DFT results

* CrMoRu6 (space group Pmm2), on the lattice of CrMoNi6: DFT (PBE) average nearest-neighbour interatomic distance 2.484 angstrom, avg. NN distance at the Ru site (12 neighbors) 2.536 angstrom
* B1 TaC, -3% uniaxial strain along [111]: LAK N(E) within ~0.2 eV of E_F 0.283 states/eV per atom, avg. Fermi velocity v_F 10.42 10⁵ m/s
* SbNiS3 (space group C2/m), at 4.5 GPa: rVV10 N(E) within ~0.2 eV of E_F 0.447 states/eV per atom
* MgS (space group P63mc), +3% biaxial strain in the (0001) plane: DFT (PBEsol) unit cell dimension a 4.121 angstrom, cell parameter along the c axis 25.31 angstrom, calculated density 2.011 g/cm^3, average nearest-neighbour interatomic distance 2.455 angstrom, min. Mg–1NN distance 2.445 angstrom, longest Mg–neighbour distance in the first coordination sphere 2.485 angstrom [lab value: unstrained MgS (cubic, Fm-3m): density 2.68 g/cm³ (theoretical density)]
* cubic double perovskite Ba2ScTaO6: WC (remark: doubtful: it includes the strain energy of another functional's geometry) formation energy -3.28 eV/atom
* SrCaCd4P4 (space group C2/m): PET-OMAD-S (machine-learned potential) K_0 56 GPa
* Tb3Fe2Si3 (space group Cmcm): DFT (PBE) mean atomic volume 18.5 Å³ per atom
* scheelite SrWO4 (space group I41/a), -4.5% biaxial strain in the (001) plane: PET-OMAD-S (machine-learned potential) energy relative to the unstrained structure 30.09 meV atom⁻¹, mean in-plane normal stress in the tension-positive convention -7.919 GPa
* CaCo4O8 (space group R-3m), +2% uniaxial strain along [0001], other dimensions held: DFT (PBEsol) (remark: doubtful: the average over energy may be far from the value at the Fermi level itself, and can even change the other way) spin polarization near the Fermi level -62.49 %
* ScGa3N4 (space group P-6m2), at 4.5 GPa: PET-OMat-S (machine-learned potential) mean atomic volume 11.7 Å³ per atom
* Pd3Cu (space group Cmmm), -0.8% biaxial strain in the (001) plane: DFT (PBE) mean atomic volume 14.5 Å³ per atom
* Mn2Fe3 (space group C2/m): DFT (PBE) magnetic moment per atom 1.66 Bohr magnetons per atom
* TaO2F (space group P4/mmm), -1.2% uniaxial strain along [001]: PET-MAD-S 1.6 (machine-learned potential) lowest zone-center optical phonon frequency (negative if imaginary) -111.8 cm^-1
* Si2GeSn (space group P-4m2): DFT-LDA (remark: without LO-TO splitting) highest Γ-point phonon frequency 381 cm^-1
* AsSbSe3, sheet: DFT (PBEsol) (remark: without LO-TO splitting) highest Γ-point phonon frequency 234 cm^-1
* Zn4WO7 (space group F-43m), -2% biaxial strain in the (111) plane: HSE06@PBE calculated minimum vertical band gap 4.714 eV
* YFeSi2O7 (space group C2): r2SCAN meta-GGA largest single-site spin moment (m_max) 4.200 Bohr magnetons
* TaNbO5 (space group Pm), +2.4% biaxial strain in the (001) plane, other dimensions held: HSE06 hybrid DFT calculated minimum vertical band gap 3.222 eV
* CsCl-type MgPd, +1% uniaxial strain along [001]: AM05 lowest zone-center optical phonon frequency (negative if imaginary) 250.9 cm^-1
* HfMo3N4 (space group P-3m1): PET-MAD-S 1.6 (machine-learned potential) (remark: without LO-TO splitting) highest Γ-point phonon frequency 546 cm^-1
* Cd2ZnS3 (space group P3m1): DFT (PBEsol) calculated density 4.673 g/cm^3, average nearest-neighbour interatomic distance 2.421 angstrom, unit cell dimension a 4.000 angstrom, cell parameter along the c axis 9.909 angstrom, avg. NN distance at the S site (4 neighbors) 2.461 angstrom
* La2CdSiO6 (space group P4/mmm), on the lattice of La2NiSiO6: DFT (PBEsol) (remark: doubtful) N(E) within ~0.2 eV of E_F 0.108 states/eV per atom
* TaNb3V2C6 (space group C2/m), +0.8% uniaxial strain along [010]: DFT (PBEsol) unit cell dimension a 10.15 angstrom, cell parameter along the b axis 3.108 angstrom, cell parameter along the c axis 8.694 angstrom, calculated density 8.473 g/cm^3, average nearest-neighbour interatomic distance 2.137 angstrom, min. Nb–1NN distance 2.173 angstrom
* Al4PAs3 (space group Pm), on the lattice of Ga4PAs3: DFT (PBEsol) average nearest-neighbour interatomic distance 2.405 angstrom, avg. NN distance at the Al site (4 neighbors) 2.426 angstrom
* Cs3RbCl4 (space group Cmmm), -1% biaxial strain in the (001) plane: DFT (PBE) energy relative to the unstrained structure 1.072 meV atom⁻¹, mean in-plane normal stress in the tension-positive convention -0.391 GPa
* In5ScN6 (space group P31m): DFT-LDA (remark: doubtful) m_h* (harmonic average over directions) 0.385 m₀
* Fe2Ni (space group P-3m1), -0.75% biaxial strain in the (10-10) plane: revPBE magnetic moment per atom 1.87 Bohr magnetons per atom
* HfZrTi2O8 (space group Imm2), +1.6% biaxial strain in the (001) plane: mBJ m_h* (harmonic average over directions) 2.774 m₀
* PbSnP2 (space group R3m), +1.5% biaxial strain in the (0001) plane: PET-MAD-S 1.6+D3(BJ) (machine-learned potential) lowest zone-center optical phonon frequency (negative if imaginary) 39.17 cm^-1
* ScNiBi (space group F-43m), on the lattice of ScNiSb: PBEsol+U Poisson's ratio from the Hill-averaged bulk and shear moduli 0.278, longitudinal sound speed in the polycrystalline material 4.860 km/s, polycrystalline transverse sound velocity 2.694 km/s, θ_D^el 341.4 K
* WTi3Se2Te6 (space group P3m1): rev-vdW-DF2 formation energy -0.57 eV/atom
* Pb4C3Ge (space group P3m1): DFT-LDA (remark: doubtful: it includes the strain energy of another functional's geometry) formation energy 1.30 eV/atom